Computed values

formula  system  functional  remark  result
mono-Cl-terminated Si(100)-(2×1) (one Cl bonded to each dimer atom)  etch step (*Si)2(*SiCl)SiCl + Br(g) → Si-Br-Si, with the radical bridging the two atoms whose bond has parted (Br• breaking the Si-Si dimer bond), 1.18 nm² surface cell  HSE06-D3(BJ)//r²SCAN+rVV10 with a ωB97M-V cluster correction  r2SCAN+rVV10 missed its lab check on barriers; a barrierless path may exist; other bonds change too; semilocal DFT tends to lower or remove radicals' barriers; the path was followed in a higher electronic state; the saddle covers only part of the step; without the halogen atom's spin-orbit coupling  relative energy of the transition state, with the separated reactants as zero 0.07 eV
amorphous Si$_{40}$C$_{44}$H$_{60}$ (SiC:H, [H] = 42 at.%)  reaction Si-Si + H2S → Si-SH + H-Si of one molecule with one Si-Si bond, attack on one representative Si center with 1 H, 2 C and 1 Si neighbors, breaking its 2.39 Å bond to Si with 2 C and 2 Si neighbors at 95°, 115° and 130° to that bond  rev-vdW-DF2 on r²SCAN+rVV10 geometries  barely checked against measurements; the glass is a bond-switching model; other bonds change too; probably about 0.2 eV too low, to judge by coupled cluster on molecules  transition-state energy relative to the gas-phase molecule and pristine glass 2.84 eV; activation energy relative to the molecule's lowest-energy state next to the bond 2.49 eV
Si$_{28}$B$_6$P$_4$O$_{75}$ model of BPSG with three B and two P for every 14 Si  reaction B-O + HBr → B-Br + H-O of one molecule with one B-O bond, at a single typical bond 1.36 Å long, where the attacked boron has 3 B–O bonds and the leaving oxygen has 1 O–B and 1 O–Si bonds 137° apart  r²SCAN+rVV10  barely checked against measurements; the glass is a bond-switching model; probably about 0.2 eV too low, to judge by coupled cluster on molecules; the attacked bond doesn't fully break  transition-state energy relative to the gas-phase molecule and pristine glass 1.16 eV; activation energy relative to the molecule's lowest-energy state next to the bond 1.04 eV
C$_{96}$H$_{54}$ model of a-C:H at 36 at% H  reaction C=C + NH3 → C(NH2)-CH of one molecule with one C=C bond, minimum from a search over such bonds  PBE0-D3(BJ) on r²SCAN+rVV10 geometries  barely checked against measurements; the glass is a bond-switching model; probably about 0.2 eV too low, to judge by coupled cluster on molecules  transition-state energy relative to the gas-phase molecule and pristine glass 1.65 eV